Simulation summary

| formula | case | functional | remark | Bader charge of Ir (ground state) [e] | Bader charge of Ir (with the core hole, counting its charge) [e] |
|---|---|---|---|---|---|
| Ir(111), with a quarter layer of O in fcc hollows (2×2) | surface Ir atom (bonded to 9 Ir, and to C of the adsorbate; 1.1 Å below the adsorbate-free surface's top heavy atom) beside the adsorbed product of the step Ru(EtCp)2 → C14H17Ru* + H* (Ru(EtCp)2 dissociates at a C-H bond of an ethyl's CH3), coverage 0.98 per nm² | r2SCAN on r2SCAN+rVV10 geometries | the product may have lower forms | 0.08 | -0.10 |